[r2SCAN] V in hcp Ru at the symmetric tilt grain boundary with boundary plane (11-22) and rotation axis [1-100], on the Ru site under the strongest compression, 1 solute/0.95 nm² (remark: this method missed its lab check): segregation energy from substitutional solution in bulk ruthenium (negative when the solute is bound) = -0.07 eV